DFT results

Task: estimate the r2SCAN result for a 2D sheet of TiSnS4 (in-plane strain: +2.4%, biaxial).
Answer: ionization energy 6.91 eV